Calculated properties

Formula; Symmetry; Case; Theory; Result
Ru; P63/mmc; ordered alloy with Li on 1 of 16 Ru sites, neutral Ru15Li cell of symmetry P-6m2; RPBE; "average cell edge a reduced to the host unit cell 2.731 Å; average lattice parameter c referred to the host unit cell 4.299 Å"
W; Im-3m; ordered alloy with Sb on 1 of 16 W sites, neutral W15Sb cell of symmetry Pm-3m; RPBE; average cell edge a reduced to the host unit cell 3.210 Å